DFT results

formula  space group  case  functional  remark  result  measured
La6RhSb2  P31m  Bi substituting for Sb, 1 in 6  optB86b-vdW  doubtful: it includes the strain energy of another functional's geometry  substitution energy 0.49 eV  -
Ti2PtSi2  P4/mbm  -  OFR2  -  DOS near E_F (about ±0.4 eV) 0.598 states/eV per atom  -
Cu3AsSe4  Pmm2  -  HSE06  -  computed electronic band gap 0.00 eV  Cu3AsSe4 (I-42m): band gap = 0.88 eV (298 K)
triclinic BiNbO4  -  -  optB88-vdW  doubtful: it includes the strain energy of another functional's geometry  formation energy from the elements -2.41 eV per atom  -
Ag2Au6InSb  C2  -  PET-OMat-S (machine-learned potential)  -  transverse sound velocity v_t of the polycrystalline aggregate 0.911 km/s; Debye characteristic temperature from elastic data 115.5 K  -
Mg6Pt2Ag  P-3m1  (10-10) surface plane, d_slab = 11.9 Å  HSE06  doubtful: it includes the strain energy of another functional's geometry  surface energy σ 1.09 J/m²  -
BaPbSrCaTe4  P2/m  -  PBEsol  doubtful  effective mass of electrons 0.37 m_0  -
CoNiAu2Sn8  I4/mmm  -  PBEsol  -  volume 22.0 Å³ per atom  -
Mg2Ga3AlO8  C2/m  neutral O vacancy (next to 1 Al, 2 Ga and 1 Mg), 28-atom cell, from the pure elements  LDA  doubtful: it includes the strain energy of another functional's geometry  E_form 5.50 eV  -
TiVS3  P21/m  -  HSE06  -  DOS near E_F (about ±0.4 eV) 0.409 states/eV per atom  -
Hf2ZrC2N  P3m1  -  HSE06  -  DOS near E_F (about ±0.4 eV) 0.130 states/eV per atom  -
LuAuIn  P-62m  (10-10) surface plane, d_slab = 6.7 Å  HSE06  doubtful: it includes the strain energy of another functional's geometry  surface energy σ 1.37 J/m²  -